Computed values

Q: What does GGA-PBE give for the yttrium indium aluminum nitride YInAlN₃ (Imm2)?
A: The electron band mass is 0.15 m_e.

Task: estimate the GGA-PBEsol result for TiSiN₂O (Cc) (remark: doubtful).
Answer: electron band mass 4.54 m_e

Q: What does GGA-PBE give for Pb6SSe2Te3 (C2/m) (remark: doubtful)?
A: The electron band mass is 0.13 m_e.

Q: What does mBJ give for the aluminum niobium oxide AlNbO₄ (I4̄m2) (remark: doubtful)?
A: The electron band mass is 0.69 m_e.

Q: What does GGA-PBEsol give for the scandium gallium nitride Sc₃GaN₄ (C2/m) (remark: doubtful: it relaxed to a cell whose proportions differ from the given one's by over 8%)?
A: The electron band mass is 0.31 m_e.

Q: What does optB86b-vdW give for a two-dimensional crystal of rhombohedral MoS₂ (2 layers) (remark: doubtful)?
A: The electron band mass is 0.78 m_e.

Task: estimate the GGA-PBEsol result for InAl5N6 (C2/m) (remark: doubtful).
Answer: electron band mass 0.39 m_e

Q: What does rev-vdW-DF2 give for orthorhombic GeS (Pnma)?
A: The electron band mass is 0.27 m_e.